| crystal | space group | system | theory | remark | E_f [eV atom⁻¹] |
|---|---|---|---|---|---|
| orthorhombic PdRu6Nb5 | Immm | - | r2SCAN meta-GGA | - | -0.28 |
| orthorhombic AlGa4La | Cmcm | - | DFT-LDA | doubtful: it includes the strain energy of another functional's geometry | -0.34 |
| triclinic Be4Sn4P6BiSb | P1 | - | DFT (PBEsol) | doubtful: it relaxed to a cell whose proportions differ from the given one's by over 8% | -0.11 |
| VRuO3 | P-1 | - | DFT (PBEsol) | - | -1.58 |
| monoclinic Sn2VO6 | C2/m | - | DFT (PBEsol) | - | -1.87 |
| hexagonal In3AgPt2Y3 | P-62m | - | HSE06 hybrid DFT | doubtful: it includes the strain energy of another functional's geometry | -0.97 |
| Bi2CuO4 | P4/ncc | - | r2SCAN meta-GGA | not the ground state | -1.16 |
| LiBSe2 | I-42d | - | r2SCAN meta-GGA | - | -0.66 |
| tetragonal PtNb4Ta5 | P4/mmm | - | HSE06 hybrid DFT | doubtful: it includes the strain energy of another functional's geometry | -0.17 |
| MnCo4 | I4/m | - | PET-OMat-S (machine-learned potential) | - | 0.06 |
| V2MnGeN | I4/mcm | - | DFT (PBEsol) | - | -0.66 |
| rhombohedral Sr4Te3 | R-3m | - | DFT-LDA | doubtful: it includes the strain energy of another functional's geometry | -1.44 |
| CsRb3Ag2PAs | Pm | - | r2SCAN meta-GGA | - | -0.44 |
| tetragonal Hg2ZnSnS4 | P-42m | - | r2SCAN meta-GGA | - | -0.35 |
| rhombohedral Ag3TeSe3F | R3m | - | DFT-LDA | doubtful: it includes the strain energy of another functional's geometry | -0.16 |
| tetragonal InAl5Mn2Ba2 | I4/mmm | - | HSE06 hybrid DFT | - | 0.15 |
| tetragonal Al4CuRu3 | P4/mmm | - | r2SCAN meta-GGA | - | -0.67 |
| tetragonal Pt2RhTi3 | P4/mmm | - | PET-OMAD-S (machine-learned potential) | - | -0.85 |
| tetragonal Al2In2CaSrTe8 | P422 | - | PET-MAD-S 1.6+D3(BJ) (machine-learned potential) | - | -0.93 |
| trigonal MnCa2I6 | P-31m | - | r²SCAN+rVV10 | - | -1.77 |
| Ag2InGaGeO6 | C2 | - | DFT-LDA | doubtful: it includes the strain energy of another functional's geometry | -1.47 |
| rhombohedral GaZn8Ca2Sr | R-3m | - | r2SCAN meta-GGA | - | -0.29 |
| V6Pd3Ni2Ag | C2/m | - | DFT (PBEsol) | - | -0.09 |
| hexagonal CdMg3B8 | P6/mmm | - | DFT (PBEsol) | - | 0.03 |
| orthorhombic Ga7InSb8 | Fmm2 | - | r²SCAN+rVV10 | - | -0.20 |
| Y2MnGa3 | P63/mmc | - | r²SCAN+rVV10 | - | -0.62 |
| monoclinic Ge4N4SO | Cm | - | optB88-vdW | doubtful: it includes the strain energy of another functional's geometry | -0.38 |
| IrRh2S8 | P-1 | - | DFT (PBEsol) | - | -0.49 |
| Zr2TiS4Se2 | Cm | sheet, 1 layer | DFT-LDA | doubtful: it includes the strain energy of another functional's geometry | -1.40 |
| monoclinic Sc7Y3 | C2/m | - | BEEF-vdW | doubtful: it includes the strain energy of another functional's geometry | 0.07 |
| CoCu2Al4 | Cm | - | HSE06 hybrid DFT | doubtful: it includes the strain energy of another functional's geometry | -0.13 |
| CsCl2 | I4/mmm | - | HSE06 hybrid DFT | - | -1.43 |